{"formula": "wurtzite ZnO doped with 50% Be on the cation sites", "case": "stress-free, one quasi-random Zn24Be24O48 cell", "xc": "DFT-PBEsol", "remark": "not checked against measurements; functionals disagree widely", "thickness-mode electromechanical coupling coefficient kt² [%]": 2.0}
{"formula": "wurtzite ZnO with Mg on 50% of the cation sites", "case": "(0001) film at +1% biaxial strain, one quasi-random Zn24Mg24O48 cell", "xc": "DFT-PBEsol", "remark": "not checked against measurements", "thickness-mode electromechanical coupling coefficient kt² [%]": 19.8}
{"formula": "wurtzite Al0.67Sc0.33N with La on 16.7% of the cation sites", "case": "stress-free, one quasi-random Al24Sc16La8N48 cell", "xc": "r²SCAN+rVV10", "remark": "this method missed its lab check", "thickness-mode electromechanical coupling coefficient kt² [%]": 13.0}
{"formula": "wurtzite AlN doped with 25% Y on the cation sites", "case": "stress-free, one quasi-random Al36Y12N48 cell", "xc": "DFT-PBEsol", "remark": "the same calculation in r2SCAN+rVV10 missed its lab check", "thickness-mode electromechanical coupling coefficient kt² [%]": 13.0}
{"formula": "wurtzite Al0.67Sc0.33N doped with 8.33% B on the cation sites", "case": "(0001) film at +2% biaxial strain, one quasi-random Al28Sc16B4N48 cell", "xc": "DFT (LDA)", "remark": "the same calculation in r2SCAN+rVV10 missed its lab check", "thickness-mode electromechanical coupling coefficient kt² [%]": 34.6}
{"formula": "wurtzite AlN doped with 27.1% Sc on the cation sites", "case": "stress-free, one quasi-random Al35Sc13N48 cell", "xc": "DFT-HSE06", "remark": "the same calculation in r2SCAN+rVV10 missed its lab check", "thickness-mode electromechanical coupling coefficient kt² [%]": 16.7}
{"formula": "wurtzite Ga0.75Sc0.25N doped with 2.08% Y on the cation sites", "case": "stress-free, one quasi-random Ga35Sc12YN48 cell", "xc": "DFT-HSE06", "remark": "not checked against measurements", "thickness-mode electromechanical coupling coefficient kt² [%]": 7.5}
{"formula": "Be-Zr co-doped wurtzite AlN with 12.5% Be and 12.5% Zr on the cation sites", "case": "stress-free, one quasi-random Al36Be6Zr6N48 cell", "xc": "DFT (LDA)", "remark": "the same calculation in r2SCAN+rVV10 missed its lab check; linear only in small fields; linear only in small strains; functionals disagree widely", "thickness-mode electromechanical coupling coefficient kt² [%]": 14.0}
{"formula": "wurtzite ZnO:Al with 12.5% cation-site substitution and 6.25% of cation sites vacant for charge compensation", "case": "stress-free, one quasi-random Zn39Al6O48 cell", "xc": "DFT-r2SCAN", "remark": "not checked against measurements", "thickness-mode electromechanical coupling coefficient kt² [%]": 8.9}
{"formula": "wurtzite ZnO:Ge with 4.17% cation-site substitution and 4.17% of cation sites vacant for charge compensation", "case": "stress-free, one quasi-random Zn44Ge2O48 cell", "xc": "r²SCAN+rVV10", "remark": "not checked against measurements", "thickness-mode electromechanical coupling coefficient kt² [%]": 9.0}
{"formula": "wurtzite Al0.67Sc0.33N doped with 16.7% La on the cation sites", "case": "(0001) film at -3% biaxial strain, one quasi-random Al24Sc16La8N48 cell", "xc": "DFT (LDA)", "remark": "the same calculation in r2SCAN+rVV10 missed its lab check", "thickness-mode electromechanical coupling coefficient kt² [%]": 8.2}
{"formula": "wurtzite AlN with Sc on 33.3% of the cation sites", "case": "stress-free, one quasi-random Al32Sc16N48 cell", "xc": "DFT-HSE06", "remark": "the same calculation in r2SCAN+rVV10 missed its lab check", "thickness-mode electromechanical coupling coefficient kt² [%]": 21.4}
{"formula": "Be-Si co-doped wurtzite AlN with 4.17% Be and 4.17% Si on the cation sites", "case": "stress-free, one quasi-random Al44Be2Si2N48 cell", "xc": "DFT-PBEsol", "remark": "the same calculation in r2SCAN+rVV10 missed its lab check", "thickness-mode electromechanical coupling coefficient kt² [%]": 7.1}
{"formula": "wurtzite AlN doped with 16.7% Y on the cation sites", "case": "stress-free, one quasi-random Al40Y8N48 cell", "xc": "DFT-PBEsol", "remark": "the same calculation in r2SCAN+rVV10 missed its lab check", "thickness-mode electromechanical coupling coefficient kt² [%]": 11.3}
{"formula": "wurtzite GaN doped with 41.7% Sc on the cation sites", "case": "(0001) film at -2% biaxial strain, one quasi-random Ga28Sc20N48 cell", "xc": "DFT (LDA)", "remark": "not checked against measurements", "thickness-mode electromechanical coupling coefficient kt² [%]": 5.5}
{"formula": "wurtzite AlN with Sc on 41.7% of the cation sites", "case": "(0001) film at -2% biaxial strain, one quasi-random Al28Sc20N48 cell", "xc": "DFT-r2SCAN", "remark": "the same calculation in r2SCAN+rVV10 missed its lab check", "thickness-mode electromechanical coupling coefficient kt² [%]": 12.1}
{"formula": "wurtzite AlN with Ca on 16.7% of the cation sites and Hf on 16.7% of the cation sites", "case": "(0001) film at +1% biaxial strain, one quasi-random Al32Ca8Hf8N48 cell", "xc": "DFT-PBEsol", "remark": "the same calculation in r2SCAN+rVV10 missed its lab check", "thickness-mode electromechanical coupling coefficient kt² [%]": 16.5}
{"formula": "wurtzite ZnO doped with 33.3% Mg on the cation sites", "case": "(0001) film at -2% biaxial strain, one quasi-random Zn32Mg16O48 cell", "xc": "r²SCAN+rVV10", "remark": "not checked against measurements", "thickness-mode electromechanical coupling coefficient kt² [%]": 7.4}
{"formula": "wurtzite GaN doped with 50% Gd on the cation sites", "case": "stress-free, one quasi-random Ga24Gd24N48 cell", "xc": "DFT (LDA)", "remark": "not checked against measurements", "thickness-mode electromechanical coupling coefficient kt² [%]": 16.5}
{"formula": "wurtzite BeO doped with 50% Zn on the cation sites", "case": "stress-free, one quasi-random Be24Zn24O48 cell", "xc": "DFT (LDA)", "remark": "not checked against measurements", "thickness-mode electromechanical coupling coefficient kt² [%]": 4.9}